DFT results

Pd3HgTl2 (P6/mmm, hexagonal) by DFT-r2SCAN => net spin moment 0.00 Bohr magnetons per atom
Ta3GaB4 (P-6m2) by isotropic Eliashberg theory in r2SCAN => isotropic Eliashberg Tc (r2SCAN) 0.8 K
RbSiHF6 (P1) by DFT-r2SCAN => ρ 3.14 g/cm³, atomisation energy per atom 4.44 eV atom⁻¹
ZnC2N3 (C2/m) by r2SCAN+rVV10 => atomic volume 17.2 Å³ per atom